DFT results

GGA-PBE gives tetragonal HfZrO₄ (HZO) (space group I4₁/a) (+1% uniaxial strain along [001]) a V/N of 11.5 Å3/atom.

GGA-PBEsol gives monoclinic Sn₃SiGe₄ (space group Cm) (-2.25% uniaxial strain along [010], other dimensions held) a mean nearest-neighbor separation of 2.510 angstrom, a shortest Ge nearest-neighbour distance of 2.462 angstrom and a longest Ge–neighbour distance in the first coordination sphere of 2.637 angstrom.